First-principles data

| compound | space group | case | functional | remark | vertical emission energy for radiative electron capture at charge state +1 [eV] | vertical photoionization energy for electron emission from charge state 0 [eV] |
|---|---|---|---|---|---|---|
| monoclinic HfO2 | P21/c, #14 | Ir interstitial, net spin 0 μB at charge +1 and 1 μB at charge 0 | DD-r²SCAN | one charge is never the lowest (negative U); such values missed their lab check | 0.29 | 3.19 |